r²SCAN + Kubo-Greenwood on PBEsol geometries run on Ta (Im-3m, no. 229), random distribution of Zn on the Ta sublattice, concentration of 12.0 per 100 host sites, no thermal vibrations, isotropic average finished: residual resistivity = 60.2 μΩ cm, residual resistivity per defect concentration = 5.0 μΩ cm per % of sites
r²SCAN + Kubo-Greenwood on PBEsol geometries run on Mo (Im-3m, no. 229), random distribution of Sn on the Mo sublattice, concentration of 3.0 per 100 host sites, no thermal vibrations, isotropic average finished: residual resistivity = 22.9 μΩ cm, residual resistivity per defect concentration = 7.6 μΩ cm per % of sites
PBEsol + Kubo-Greenwood run on SiTi (Pnma, no. 62), random distribution of N on the Si sublattice, concentration 12% on the silicon sublattice, 6.2 per 100 sites overall, frozen ions, orientationally averaged (remark: may be somewhat high, as the method gives the perfect crystal a resistivity too; the host has few or slow carriers, so it may be off severalfold; many defects may have changed form on relaxing) finished: residual resistivity = 192 μΩ cm, residual resistivity per defect concentration = 31 μΩ cm per % of sites
PBEsol + Kubo-Greenwood run on Al2Cu (I4/mcm, no. 140), random distribution of Nb on the Al sublattice, concentration 18% on the aluminum sublattice, 11.9 per 100 sites overall, frozen ions, orientationally averaged finished: residual resistivity = 120 μΩ cm, residual resistivity per defect concentration = 10 μΩ cm per % of sites
LDA + Kubo-Greenwood on PBEsol geometries run on Ir (Fm-3m, no. 225), random distribution of Mg on the Ir sublattice, concentration of 5.8 per 100 host sites, no thermal vibrations, isotropic average (remark: spin-orbit coupling, which is left out, would probably raise it) finished: residual resistivity = 24.1 μΩ cm, residual resistivity per defect concentration = 4.2 μΩ cm per % of sites
r²SCAN + Kubo-Greenwood on PBEsol geometries run on AlRu (Pm-3m, no. 221), vanadium atoms randomly occupying aluminum lattice sites, concentration 6% on the aluminum sublattice, 2.8 per 100 sites overall, frozen ions, orientationally averaged finished: residual resistivity = 11.7 μΩ cm, residual resistivity per defect concentration = 4.1 μΩ cm per % of sites